Calculated properties

compound, space group, system, theory, remark, result
reaction HfCpCl3* + SiCl3* → HfCpCl2* + SiCl4* on Si-terminated HfSi(210) (axes b < c < a), -, -, harmonic transition-state theory on r²SCAN+rVV10//rev-vdW-DF2, the same calculation in rev-vdW-DF2 missed its lab check on barriers; a lower minimum than the products' lies just after the saddle, "log10 of the site-normalized backward rate constant in s⁻¹ at unit coverages, 300 °C 13.1"
gallium substituting for silicon near the interface of amorphous SiO2 on amorphous InGaZnO4, -, "5.7 Å into the amorphous SiO2 from interface 2, at a site bonded to 4 O", TASK, one site in one model; one charge is only metastable; the same calculation in HSE06 missed its lab check, (0/-1) charge transition level above the VBM of amorphous InGaZnO4 -0.03 eV
"Cl elimination from adsorbed RhCl3 to adsorbed RhCl2 on Si-terminated RhSi(011) (MnP-type, lattice axes b < a < c) carrying 8.2 I/nm²", -, 1.58 nm² cell, harmonic transition-state theory on RPBE//rev-vdW-DF2, "the saddle has no imaginary mode on a rigid slab; may be too fast, as any rise to the separated fragments isn't counted", "log10 of the reactive sticking coefficient at 300 °C, neglecting site blocking by the layer -10.1"
cleavage of the Sn-O bond of a Sn(CH3)2(OH)-OSn(OH)2CH3 model cluster (tin-oxo resist) by the anion OH⁻ in water, -, "3 further explicit waters, etchant at 1 mol/L, hydrolysis", ωB97M-V/SMD//B3LYP-D4, "this method missed its lab check; no saddle was found, so a constrained structure stands in for it; includes the metal's uptake of water; the metal may hold too few waters; forms with a further bridge, which can be much lower, were left out", ZPE-uncorrected electronic energy of the Sn–O scission saddle point relative to the separated-reactant limit -93.9 kJ/mol
"amorphous multicomponent oxide with In, Ga and Zn cations in a mole ratio of 1:3:2", -, "O atom (bonded to 2 Ga and 2 Zn; 3.13 Å from the defect) at interstitial H (charge -1; as a hydroxyl; nearest metals Zn at 2.4 Å, Ga at 2.4 Å, In at 2.7 Å, Zn at 2.8 Å and Zn at 2.8 Å)", LAK on r²SCAN geometries, "such values missed their lab check; a learned potential made the glass; metals trap two of the electrons, and in HSE06 such forms are almost never as stable as charge +1", ¹⁷O quadrupolar coupling constant C_Q -3.02 MHz
monoclinic ZrO2, P21/c, "Ti on Zr's site next to interstitial O, charge +1, spin 1/2, about C1 symmetry, nucleus: O with 2 Zr at 2.06 to 2.08 Å and 1 Ti at 2.10 Å, 3.2 Å from the atom with the most spin", r²SCAN on HSE06 geometries, "the sign means little, as η is near 1", e²qQ/h for ¹⁷O -1.61 MHz
single C adatom on the Mo(100) surface, -, -, transition-state theory on PBEsol, the same calculation in r2SCAN+rVV10 missed its lab check on barriers; probably depends on the cell's size, single-path hopping rate in the second most favourable direction at 25 °C 3.1e-19 s⁻¹; single-path hopping rate in the second most favourable direction at 100 °C 7e-13 s⁻¹; single-path hopping rate in the second most favourable direction at 250 °C 1.2e-05 s⁻¹; single-path hopping rate in the second most favourable direction at 400 °C 0.13 s⁻¹
reactant complex (RC) of the protolysis MoBr4(g) + H2O2(g) → Mo(OOH)Br3(g) + HBr(g), -, triplet, PW6B95-D3(BJ)//ωB97X-D3(BJ), not checked against measurements, enthalpy relative to the separated reactants at 298 K -49.5 kJ/mol
ordered Hf0.5Zr0.5O2, "P21, monoclinic", "point defect Rh_Hf, an ordered alloy", DD-RSH-CAM, the carriers may be the host's own; a charge may not be stable; a further charge may be stable, highest stable charge state 3 e
the reaction Ti(CH2)(CH3)Cp2* → Ti(CH3)Cp2* + CH2* on Si-terminated TiSi(210) (axes b < c < a), -, -, harmonic transition-state theory on optB88-vdW//rev-vdW-DF2, the same calculation in rev-vdW-DF2 missed its lab check on barriers, "log10(kf/s⁻¹) at 200 °C 5.0; log10(kf/s⁻¹) at 300 °C 6.5; log10(kf/s⁻¹) at 400 °C 7.5; log10 of the site-normalized backward rate constant in s⁻¹ at unit coverages, 300 °C 5.0"
3C-SiC (F-43m) with V on 1.56% of the Si sites (7.6×10²⁰ cm⁻³), -, "periodic array of neutral dopants, at the undoped r2SCAN lattice, site symmetry -42m, no spin-orbit coupling", TASK on r²SCAN geometries, "not checked against measurements; another form is close in energy, and other methods may prefer it", "doping-induced valence band edge shift (aligned at the host cores) -0.050 eV; VBM spectral weight 96 %; fraction of the valence band edge state on vanadium 1.0 %; VBM exchange splitting ΔEex (minority − majority) 0.005 eV; CBM shift upon doping, with host-core alignment -0.005 eV; retained spectral weight at the conduction band minimum (CBM) 93 %"
"amorphous Si2N2O with 1.7 NH2, 3.4 OH and 3.4 NH per nm², after adsorbing 6.8 HCl per nm²", -, 1.18 nm² cell, RPBE//r²SCAN+rVV10, "a rebuilt layer, which a real surface needn't reach; one patch of a glass that a learned potential made; the starting surface has a lower form", "vacuum level shift relative to the unmodified surface, referenced to the electrostatic potential deep in the slab 1.28 eV"
attack of aqueous OH⁻ that breaks the Si–Si bond of the Si cluster model SiH3-SiH3, -, "2 further explicit waters, etchant at 1 mol/L, associative path", DLPNO-CCSD(T)/CBS//B3LYP-D4 plus ωB97M-V/SMD solvation, this method missed its lab check, activation free energy at 25 °C (largest rise from the reactants or any earlier minimum) 42.2 kJ/mol; common logarithm of the transition-state theory (TST) rate per bond per second in 1 molar etchant at 25 °C 5.4
amorphous SiO2 slab bearing 4.1 OH per square nanometer of surface, -, "band of the antisymmetric Si-O stretch of O bonded to two Si (one mode per cell) at the reacting site after the step O-H* + SiMe3(OMe) → O-SiMe2(OMe)* + CH4, 1.5 nm² cell", rev-vdW-DF2, "one small patch, and a learned potential made the glass; the product may have lower forms", mean internuclear distance r of the bonds taking part in the stretch 1.633 Å
Se-substituted polar orthorhombic ZrO2 (Pca2_1) with Se on 1.56% of the anion sites, -, "stress-free, Zr32O63Se cell, uniform polarization reversal with the polar and spacer layers swapping roles", HSE06 on r²SCAN+rVV10 geometries, not checked against measurements, polarisation switching barrier 45.5 meV per formula unit
reaction Co(Me-amd)2* → Co(CH3NC(CH3)NCH2)(Me-amd)* + H* on Co/Si-terminated CoSi(100) precovered with 2.6 Me-amd per nm², -, "1.56 nm² cell, Me-amd: N,N'-dimethylacetamidinate", RPBE//rev-vdW-DF2, "the surface itself rearranges; the layer rearranges into a higher form than its reference, and a lower one may exist; the reactant is unbound in this method, so this means little", Ea from the adsorbed reactant 0.12 eV